Within r2SCAN+rVV10, InGaAsP [I212121] is found to have a rigidity modulus of 40 GPa and a Young modulus of 102 GPa.

BaHf4N6 [No. 63] was studied in r2SCAN+rVV10, where its rigidity modulus equals 114 GPa and its Young modulus equals 286 GPa.

Within r2SCAN+rVV10, Al2GeSe [I-42d] is found to have a rigidity modulus of 35 GPa and a Young modulus of 90 GPa.

Within r2SCAN+U, ZnNi3B4O10 [P1] is found to have a rigidity modulus of 58 GPa and a Young modulus of 153 GPa.